First-principles data

melt-quenched amorphous SnO2-ZnO-WO3 (23 mol% ZnO and 10 mol% WO3, balance SnO2) / r2SCAN+rVV10 (remark: a learned potential made the glass) / density 6.534 g/cm³ / Young's modulus 117 GPa / mean coordination of the cations 5.60 / mean bond length 2.039 Å / formation energy -1.78 eV/atom
melt-quenched amorphous ZnO-In2O3-WO3-SnO2 (15.3 mol% WO3, 9.3 mol% In2O3 and 5.5 mol% SnO2, balance ZnO) / r2SCAN+rVV10 (remark: a learned potential made the glass) / density 5.842 g/cm³ / Young's modulus 100 GPa / mean coordination of the cations 4.72 / mean bond length 2.006 Å / formation energy -1.75 eV/atom